Calculated properties

We ran HSE06 + Boltzmann transport with a constant mean free path on CsCl-type MgPd (Pm-3m) (r2SCAN structure) (remark: the same calculation in r2SCAN missed its lab check; the lattice has imaginary phonons at 295 K in one or more functionals) and found that its ordinary weak-field Hall coefficient at 295 K (negative if electron-like) is -0.604 ×10⁻¹⁰ m³/C.
When the etch step (*NH)(*O)SiF2 + HF(g) → (*O)SiF3···*NH2 (HF adding across the Si-N back bond; once the site has reacted with 1 HF) on Si₂N₂O (amorphous, surface groups per nm²: 1.7 NH₂, 3.4 OH, 3.4 NH) (initial-state bond distances at the Si site: 1.58 and 1.60 Å to F, 1.62 Å to O, 1.68 Å to N, surface cell of 1.18 nm²) is calculated with rev-vdW-DF2//r²SCAN+rVV10 (remark: r2SCAN+rVV10 missed its lab check on barriers; a higher saddle may lie on the way; its edge-sharing tetrahedra may be unusually reactive; one patch of a glass that a learned potential made; one site of one small amorphous model; the surface is metastable, as it has a lower form), the activation barrier (from the adsorbed state) is 1.14 eV, the transition-state energy (relative to the separated reactants) is 0.36 eV and the reverse barrier is 0.82 eV.
We ran r²SCAN+rVV10 on Ni_6 on clean Ti-terminated TiN(111) (minimum-energy configuration found, non-reacted with the surface) (remark: this method missed its lab check; the program warned about an electronic state; the slab's magnetism may be an artefact) and found that its binding energy per atom against isolated adatoms (positive if bound) is 0.36 eV and its energy to detach one atom as an isolated adatom is 0.59 eV.
When NH₂ adsorbed on Mo(110) in the presence of 1.1 preadsorbed ethylbenzene molecules per nm² (1.75 nm² cell, PhEt: ethylbenzene) is calculated with RPBE//rev-vdW-DF2 (remark: the same calculation in rev-vdW-DF2 missed its lab check on clean surfaces; the clean surface's cell may differ in width), the change in adsorption energy from the clean surface (positive if weaker) is 0.07 eV.
When an isolated pair of neutral Pd and Pb atoms (lowest electronic state found, relative to the separate atoms) is calculated with scalar-relativistic LDA (remark: not checked against measurements; lacks spin-orbit coupling, which matters here), the interaction energy (1.2 Å apart) is 130.7 eV, the interaction energy (1.3 Å apart) is 84.26 eV, the interaction energy (1.4 Å apart) is 53.76 eV, the interaction energy (1.5 Å apart) is 33.39 eV, the interaction energy (1.6 Å apart) is 19.80 eV and the interaction energy (1.8 Å apart) is 5.115 eV.
We ran r2SCAN on Br on O's site in monoclinic HfO2 (P21/c) (on the O site with 3 Hf neighbours at a mean 2.08 Å, net spin 1 μB at charge +2 and 0 μB at charge +1) (remark: it has rearranged away from the named sites; one charge is never the lowest (negative U); the host also self-traps holes; from an extrapolated curve; such barriers missed their lab check, and real ones can be far lower) and found that its classical capture barrier from the configuration-coordinate curves (hole capture at charge +1) is 0.23 eV and its Marcus capture barrier (hole capture at charge +1) is 0.25 eV.
We ran RPBE//rev-vdW-DF2 on HiPr-amd adsorbed on Cu(111) (HiPr-amd: N,N'-diisopropylacetamidine) (remark: the same calculation in rev-vdW-DF2 missed its lab check) and found that its adsorption energy (negative if bound) is 0.47 eV and its formation energy (against CH4(g), NH3(g) and H2(g)) is 8.72 eV.
We ran B3LYP-D4/C-PCM on the breaking of the Si–O bond by aqueous HF in a Si(NHSiH₃)₂(OH)-OSiH₃ cluster representing silicon oxynitride (microsolvated by 3 extra waters, 1 mol/L etchant, associative route) (remark: this method missed its lab check) and found that its Gibbs energy rise at 25 °C (between the two points that set ωB97M-V's barrier) is 61.1 kJ/mol.
When Hf₀.₅Zr₀.₅O₂, tetragonal, S.G. P42/nmc, 6.25% of cation sites occupied by Ti (on a (111) polar-phase template at +3% epitaxial strain, in its own energetically favored orientation, one Hf₁₅Zr₁₅Ti₂O₆₄ quasirandom configuration) is calculated with LDA (remark: not checked against measurements; the tetragonal cell is distorted, and is tetragonal only on average), the shortest edge of the pseudocubic cell is 5.040 Å, the middle edge of the pseudocubic cell is 5.060 Å and the longest edge of the pseudocubic cell is 5.187 Å.
When the Ru_Ni defect 2.1 Å beneath the Al/Ni-terminated (110) surface of NiAl is calculated with rev-vdW-DF2 (remark: this method missed its lab check on pure metals), the substitution energy (Ru taken from solid Ru, Ni returned to ferromagnetic solid Ni) is 0.14 eV and the segregation energy (from the like site 4.2 Å deep, negative if this site is favored) is 0.12 eV.
When W–H bond cleavage in adsorbed WH on W(110), leaving W* and H* is calculated with rev-vdW-DF2 (remark: this method puts whole depositions too far uphill), the reaction energy (each species adsorbed separately) is -0.25 eV.
When gaseous SnMeF2 (name: difluoro(methyl)tin) is calculated with ωB97M-V//ωB97X-D3(BJ), the Sn 5p share of the orbital emptied by vertical ionization is 34 %, the Sn 5s share of the orbital emptied by vertical ionization is 26 %, the C 2p share of the orbital emptied by vertical ionization is 18 %, the F 2p share of the orbital emptied by vertical ionization is 13 %, the share of the orbital emptied by vertical ionization that lies outside the free atoms' occupied shells is 5 % and the root-mean-square radius of the orbital emptied by vertical ionization is 1.8 Å.
We ran r2SCAN on an O atom (bonded to 2 Ga and 1 Zn; 3.40 Å from the defect) at an O vacancy holding one H (charge +1; as H on metal; the missing O was bonded to 3 In and 1 Zn; nearest metals In at 1.8 Å, In at 2.5 Å, In at 2.8 Å, In at 2.9 Å and Zn at 3.0 Å) in reduced-density amorphous InGaZnO₄ (ρ = 5.53 g cm⁻³) (remark: such values missed their lab check; a learned potential made the glass) and found that its quadrupole coupling C_Q of ¹⁷O is 4.79 MHz and its field-gradient asymmetry η is 0.81.
When the aqueous conversion of [Cu(C6H4O2)(OH)(H2O)]⁻ (square planar, doublet, ligand bound by 2 phenolic O) to [Cu(C6H4O2)(OH)]⁻ (T-shaped, doublet, ligand bound by 2 phenolic O) (balanced by liquid water; ligand, in any protonation state: catecholate) is calculated with ωB97M-V/SMD//B3LYP-D4 with no outer waters (remark: not checked against measurements), the standard Gibbs energy change at 25 °C is 22.4 kJ/mol.
When COH adsorbed on the Co/Si-terminated CoSi₂(110) surface is calculated with RPBE//rev-vdW-DF2 (remark: the same calculation in rev-vdW-DF2 missed its lab check), the formation energy (against CH4(g), H2O(g) and H2(g)) is 2.54 eV.
When a free-standing (101) slab of tetragonal (P42/nmc) Hf₀.₅Zr₀.₅O₂ with 5 cation layers (alternating Hf/Zr planes, 2 F substituting for each of 1 O per 45 Å² per side, indexed to a 3.6 × 3.6 × 5.2 Å cell) is calculated with one-shot HSE06 on r²SCAN+rVV10 orbitals and geometries (remark: this method missed its lab check; the k-mesh can miss a band edge), the ionisation energy (from the bulk band edge, face with the higher vacuum level) is 9.14 eV and the ionisation energy (from the bulk band edge, face with the lower vacuum level) is 9.10 eV.
We ran PBEsol on HSE06 geometries on P on C's site next to a vacancy of C in 4H-SiC (P63mc) (4H polytype, charge 0, spin 1/2, on the hexagonal site of C and the quasi-cubic site of C, about Cs symmetry, nucleus: C with 4 Si at 1.88 to 1.92 Å, 1.92 Å from the atom with the most spin, mean of 2 alike) (remark: this charge is never the stable one) and found that its isotropic ¹³C hyperfine coupling a is 26.5 MHz, its axial ¹³C hyperfine coupling b (A∥ = a + 2b) is 7.16 MHz and its net spin on the atom (in its Voronoi cell) is 0.071 electrons.
We ran HSE06 on r²SCAN geometries on an O atom (bonded to 3 In and 1 Zn; 3.15 Å from the defect) at an O vacancy (charge 0; the missing O was bonded to 2 In, 1 Ga and 1 Zn; nearest metals Ga at 1.6 Å, In at 1.7 Å, Zn at 2.1 Å, In at 2.5 Å and In at 3.5 Å) in amorphous 2:3:1 indium-gallium-zinc oxide (remark: such values missed their lab check; a learned potential made the glass) and found that its quadrupole coupling C_Q of ¹⁷O is 2.66 MHz.
When an In atom (with a share of the trapped electrons; neighbours O at 2.10, 2.25 and 2.25 Å; nearest metal Zn at 2.67 Å; 2.65 Å from the defect) at interstitial H (charge -1; as a hydroxyl; nearest metals Zn at 2.5 Å, In at 2.5 Å, In at 2.5 Å, In at 2.7 Å and Zn at 2.9 Å) in amorphous In-Ga-Zn oxide (In:Ga:Zn = 4:2:3) is calculated with HSE06 ΔSCF on r²SCAN geometries (remark: not checked against measurements; a learned potential made the glass; it may ionize in a larger cell; metals trap two of the electrons, and in HSE06 such forms are almost never as stable as charge +1; without the cell's charged background, about 0.2 eV higher per unit of positive charge), the core-level In 3d binding-energy shift (relative to its element's mean in the defect-free film) is -0.56 eV.
When dissociative attachment of an electron to an isolated BH₃(thf) molecule to give atomic hydrogen and a BH₂(thf)⁻ anion made up of loosely bound fragments (thf: tetrahydrofuran) is calculated with PBE0-D3(BJ)//ωB97X-D3(BJ) (remark: not checked against measurements; a ground state's spin is unsure), the thermochemical threshold energy at 0 K is 4.53 eV.
We ran DD-PBE0 on HSE06 geometries on substitutional gallium on the silicon site (GaSi) in quartz (SiO₂) (P3₂21, no. 154) (charge 0, spin 1/2, about C1 symmetry, nucleus: Si with 4 O at 1.60 to 1.62 Å, 4.06 Å from the atom with the most spin) (remark: HSE06, which gave the structure, may spread the hole too far; the isotropic part lacks core polarization) and found that its isotropic ²⁹Si hyperfine coupling a is 0.37 MHz and its axial ²⁹Si hyperfine coupling b (A∥ = a + 2b) is -0.30 MHz.
When an O atom (bonded to 1 In and 3 Zn; 3.14 Å from the defect) at an O vacancy holding two H (charge +2; as one H on metal and a hydroxyl; the missing O was bonded to 4 In; nearest metals In at 1.9 Å, In at 2.2 Å, In at 2.3 Å, In at 2.3 Å and Zn at 3.5 Å) in amorphous In-Zn oxide (In:Zn = 1:1) is calculated with r2SCAN (remark: not checked against measurements; a learned potential made the glass; without the cell's charged background, about 0.2 eV higher per unit of positive charge; with the core hole its sign may differ), the initial-state O 1s binding-energy shift (relative to its element's mean in the defect-free film) is 0.20 eV and the initial-state O 1s binding-energy shift (relative to the same atom without the defect) is 0.12 eV.
When gas-phase ligand exchange between Hf(CH₃O)₄ and BH₃ to form HfH(CH₃O)₃ and BH₂OCH₃ is calculated with collision-limit rate theory on PBE0-D3(BJ)//ωB97X-D3(BJ) (remark: not checked against measurements; no saddle was found, and the real rate may be far lower; the pair may be trapped as a complex), the log10 of an upper bound on the rate constant in cm³ molecule⁻¹ s⁻¹ (100 °C, high-pressure limit) is -9.3, the log10 of an upper bound on the rate constant in cm³ molecule⁻¹ s⁻¹ (200 °C, high-pressure limit) is -9.2, the log10 of an upper bound on the rate constant in cm³ molecule⁻¹ s⁻¹ (300 °C, high-pressure limit) is -9.2 and the log10 of an upper bound on the rate constant in cm³ molecule⁻¹ s⁻¹ (400 °C, high-pressure limit) is -9.1.
We ran r2SCAN on wurtzite-type AlN with scandium on 50% of the cation sites, filling adjoining basal planes sequentially (Al₂₄Sc₂₄N₄₈ cell relaxed to zero stress, P reversal in 48 f.u., lowest-energy path obtained with no constraints imposed) (remark: not checked against measurements; the path passes a structure below both polar states; its saddle is one of uniform reversal) and found that its switching barrier is 41.9 meV per formula unit.
We ran r²SCAN on r²SCAN+rVV10 geometries on a surface Ru atom (bonded to H, 6 Al and 4 Ru, and to Si of the adsorbate; 0.1 Å above the adsorbate-free surface's top heavy atom; one of 2 alike) beside reacted SiH3(NEt2) (split into C4H11NSi (on Al and Ru) and 2 × H (on Ru)) on bare, unpassivated (110) RuAl (coverage = 1.00/nm2) (remark: other products may be lower) and found that its Bader charge of Ru (ground state) is -1.79 e and its Bader charge of Ru (with the core hole, counting its charge) is -1.67 e.
We ran PBEsol on HSE06 geometries on substitutional sulfur on the oxygen site (SO) in bixbyite In₂O₃ (Ia3̄, no. 206) (charge +3, spin 1/2, about C1 symmetry, nucleus: S with 1 O at 1.59 Å and 3 In at 2.51 to 2.63 Å, part of the defect and with the most spin) (remark: this charge is never the stable one; the isotropic part lacks core polarization) and found that its isotropic ³³S hyperfine coupling a is 23.0 MHz and its axial ³³S hyperfine coupling b (A∥ = a + 2b) is 40.8 MHz.
When the removal of one surface atom as CF4(g) on initially bare diamond(100), with symmetric dimers (2×1), after adsorbing 23.7 F per nm² (1.01 nm² cell) is calculated with HSE06//r²SCAN+rVV10 (remark: not checked against measurements; a rebuilt layer, which a real surface needn't reach; an upper bound; r2SCAN+rVV10's magnetism here may be an artefact), the removal energy (at the easiest site found, with any ligands taken from the surface) is 1.86 eV.
We ran ωB97M-V//ωB97X-D3(BJ) on electron ionization of gaseous SiF(OH) with neutral loss of SiF to leave OH⁺ and 2 free electrons (remark: not checked against measurements) and found that its thermochemical threshold energy at 0 K is 18.54 eV.
We ran r2SCAN on substitutional chlorine on the oxygen site (ClO) in Mg1 O1 (charge-state-specific ground-state geometry) (remark: not checked against measurements) and found that its isotropic principal value of the elastic dipole (positive if it expands the crystal) (charge +1, Fermi level at the valence band top) is 14.7 eV.
We ran r2SCAN on step-free, uncovered RuSi(110) surface (CsCl prototype) ((1×1) surface cell) (remark: not checked against measurements) and found that its fraction of electrons reflected into another band is 0.15.
We ran DD-PBE0 on r²SCAN geometries on an extra Cu atom in organosilicate glass (SiCOH) with CH2 as a quarter of its bridges (Fermi level at mid-gap) (remark: not checked against measurements; the glass is a bond-switching model) and found that its most stable charge state is 1 e.
When H₃PO₄-mediated Si–O bond scission in the SiO₂ model cluster Si(OSiH₃)₂F-OSiH₃ in water (microsolvated by 3 extra waters, 1 mol/L etchant, associative route) is calculated with B3LYP-D4/C-PCM (remark: this method missed its lab check), the Gibbs energy rise at 25 °C (between the two points that set ωB97M-V's barrier) is 56.5 kJ/mol.